Calculated properties

When InAlP2 [Cm] is calculated with PBEsol (remark: doubtful), the mean electron effective mass is 0.34 m_e.
We ran LDA on monoclinic Mg₃ZnS₄ [C2/m] (+2.4% biaxial strain parallel to (010)) and found that its mean electron effective mass is 0.31 m_e.